First-principles data

HSE run on AgAlGe2Se4 (P21/c) finished: calculated least direct gap = 2.37 eV, calculated band gap with spin-orbit coupling = 2.14 eV
HSE run on Cl6Li2Zr (P42/mnm) finished: calculated least direct gap = 4.33 eV